{"compound": "Ni4Sc3P4", "space_group": "C2/m", "system": "neutral antisite Ni on the Sc sublattice (6-fold site), 33-atom cell", "method": "mBEEF", "density of states within about 0.4 eV of the Fermi energy [states/eV per atom]": 0.397}
{"compound": "ZnCd5S3Te3", "space_group": "Cm", "system": "In atom occupying a Cd lattice site (site 2 of 5), 1 in 15", "method": "r2SCAN", "remark": "doubtful", "substitutional energy [eV]": 1.0}
{"compound": "Ga2ZnSe4", "space_group": "Fd-3m", "method": "PBEsol", "mean atomic volume [Å^3/atom]": 22}
{"compound": "CuAsF5", "space_group": "C2/c", "method": "HLE16", "remark": "not the ground state", "net magnetic moment μ [μ_B/atom]": 0.0}